Task: estimate the r2SCAN+rVV10 result for YbOCl (ytterbium oxychloride) in R-3m, rhombohedral.
Answer: elastic tensor component C11 142 GPa, elastic tensor component C12 49.6 GPa, elastic tensor component C13 15.9 GPa, elastic tensor component C33 42.6 GPa, elastic tensor component C44 10.6 GPa and elastic tensor component C14 1.5 GPa

Task: estimate the r2SCAN result for SrAu4Sn in F-43m, cubic.
Answer: G 23.5 GPa, Young's modulus E 65.0 GPa, Poisson ratio (ν) 0.38, volumetric mass density 12.8 g/cm^3, inverse volume compressibility 92.9 GPa and universal anisotropy index A^U 0.39

Q: What does r2SCAN give for Sr2In3Sn2 in C2/m, monoclinic?
A: The unscreened Drude ħω_p is 4.30 eV, the smallest eigenvalue of the unscreened plasma frequency tensor is 3.65 eV, the lowest plasmon frequency is 11.33 eV, the plasmonic figure of merit −ε′/ε″ at 633 nm is 0.42, the absorptance averaged over the solar spectrum in the opaque limit is 34 % and the VLT (10 nm film) is 23 %.

Task: estimate the r2SCAN+rVV10 result for C12H11N3OS in P-1.
Answer: nearest-neighbour bond length d(H–N) 1.02 angstrom, nearest-neighbour bond length d(C–H) 1.08 angstrom, nearest-neighbour bond length d(C–N) 1.29 angstrom, NN C–C separation 1.36 angstrom, nearest-neighbour bond length d(C–O) 1.36 angstrom and nearest-neighbour bond length d(C–S) 1.69 angstrom

Q: What does r2SCAN give for Ti2TaIr3 in Pmma, orthorhombic?
A: The density of states at the Fermi level with spin-orbit coupling is 0.84 per eV per atom and the E_coh with spin-orbit coupling is 6.81 eV/atom.

Q: What does r2SCAN give for Y3Ni2Al9 in Immm?
A: The elastic tensor component C11 is 191 GPa, the elastic tensor component C12 is 59.8 GPa, the elastic tensor component C13 is 53.6 GPa, the elastic tensor component C22 is 153 GPa, the elastic tensor component C23 is 44.1 GPa and the elastic tensor component C33 is 174 GPa.

Q: What does r2SCAN+U give for FeTi5(PO4)6 in P1, triclinic?
A: The net magnetic moment μ is 0.00 μB/atom.

Q: What does r2SCAN give for Ra3Pa2O7 in I4/mmm, tetragonal?
A: The V/N is 19.6 Å^3/atom.

Q: What does r2SCAN give for Y3RuIn3Sn2 in P-62m, hexagonal?
A: The reflectivity (450 nm) is 56 %, the reflectivity (550 nm) is 46 %, the reflectivity (633 nm) is 47 % and the reflectivity (650 nm) is 47 %.

Task: estimate the r2SCAN result for Hf5Ga in Cmmm, orthorhombic.
Answer: bulk resistivity times mean free path along the axis where the product is largest 17.3 ×10⁻¹⁶ Ω m²

Task: estimate the r2SCAN result for TaRhPd2 in P4/mmm.
Answer: bulk resistivity times mean free path along the axis where the product is largest 38.6 ×10⁻¹⁶ Ω m²

Task: estimate the r2SCAN result for Y3Ir2Si4 in C2/m, monoclinic.
Answer: elastic tensor component C46 1.3 GPa